DFT results

Ga2Al4P3As3 (Pmm2, No. 25) by revTPSS => hole effective mass mh* harmonically averaged over directions 0.274 m0
ordered Na1.25Li0.75O (P-43m, No. 215) by PBEsol+D3(BJ) (remark: doubtful) => hole effective mass mh* harmonically averaged over directions 1.512 m0
Li2BaAsP (I4mm) by revTPSS (remark: doubtful: the gap is so narrow that the bands may be inverted) => hole effective mass mh* harmonically averaged over directions 0.430 m0
Na2TlInCl4 (P2/m, No. 10) by mTASK => hole effective mass mh* harmonically averaged over directions 1.458 m0
MgZnCd2S2Se2 (Pm, No. 6) by LDA => hole effective mass mh* harmonically averaged over directions 0.270 m0, mixing energy relative to MgCd3S2Se2 and MgZn3S2Se2 in the Pm structure 12.49 meV per atom
Li2TeSeO6F2 (Cm, No. 8) by vdW-DF3-opt2 (remark: doubtful) => hole effective mass mh* harmonically averaged over directions 5.935 m0
Sr2Sn (Fm-3m, No. 225) by PBEsol+SOC => hole effective mass mh* harmonically averaged over directions 0.430 m0
MgAl2GeN4 (I-42m, No. 121) by M11-L (remark: doubtful) => hole effective mass mh* harmonically averaged over directions 0.828 m0
NaIrS2 (P-3m1) by rev-vdW-DF2 => hole effective mass mh* harmonically averaged over directions 0.917 m0
Zn4HfSn3O12 (P-1) by r2SCAN+D3(BJ) (remark: doubtful) => hole effective mass mh* harmonically averaged over directions 2.291 m0
CsK2Ac3Te6 (C2/m, No. 12) by HISS+SOC => hole effective mass mh* harmonically averaged over directions 0.427 m0, mixing energy relative to CsAcTe2 and KAcTe2 in the R-3m structure 9.698 meV per atom
Sn2HfSiO8 (Cmmm, No. 65) by PBEsol => hole effective mass mh* harmonically averaged over directions 1.808 m0, isotropic shear modulus μ (Hill approximation) 109.9 GPa, Young's modulus (Voigt–Reuss–Hill average) 282.1 GPa, isotropic Poisson ratio (VRH) 0.283, polycrystalline longitudinal sound velocity 7.135 km/s
ScInS2 (R-3m, No. 166) by TASK => hole effective mass mh* harmonically averaged over directions 0.278 m0
SrZnSeO5 (C2/c, No. 15) by r2SCAN => hole effective mass mh* harmonically averaged over directions 2.073 m0
Cu2Al2TeSeS2 (P1, No. 1) by PBEsol => hole effective mass mh* harmonically averaged over directions 0.376 m0, isotropic shear modulus μ (Hill approximation) 31.18 GPa, Young's modulus (Voigt–Reuss–Hill average) 82.28 GPa, highest zone-center phonon frequency of the computed cell 415.8 cm^-1, mixing energy relative to Cu2Al2SeS3 and Cu2Al2Te3Se in the C2 structure 21.51 meV per atom, isotropic Poisson ratio (VRH) 0.319
B2Al3P2As3 (R3m, No. 160) by LDA => hole effective mass mh* harmonically averaged over directions 0.299 m0
AsPO4 (Cmcm) by r2SCAN+D3(BJ) => hole effective mass mh* harmonically averaged over directions 0.729 m0
MgPb4Se5 (C2/m, No. 12) by PBEsol => hole effective mass mh* harmonically averaged over directions 0.158 m0, isotropic shear modulus μ (Hill approximation) 28.39 GPa, Young's modulus (Voigt–Reuss–Hill average) 72.37 GPa, isotropic Poisson ratio (VRH) 0.275, polycrystalline longitudinal sound velocity 3.439 km/s
Cu2CdGeS3Se (Cm, No. 8) by PBEsol (remark: doubtful: the gap is so narrow that the bands may be inverted) => hole effective mass mh* harmonically averaged over directions 0.593 m0
ScPS2Se2 (C2, No. 5) by r2SCAN => hole effective mass mh* harmonically averaged over directions 1.216 m0
CsRbNa2Cd2O4 (Cm, No. 8) by r2SCAN (remark: doubtful) => hole effective mass mh* harmonically averaged over directions 2.817 m0
CsMg4PAs2 (P4/mmm) by r2SCAN => hole effective mass mh* harmonically averaged over directions 1.004 m0
MgZnAsI (R-3m) by r2SCAN+D3(BJ) => hole effective mass mh* harmonically averaged over directions 0.285 m0
ScGa3Al4N8 (P3m1, No. 156) by r2SCAN => hole effective mass mh* harmonically averaged over directions 0.755 m0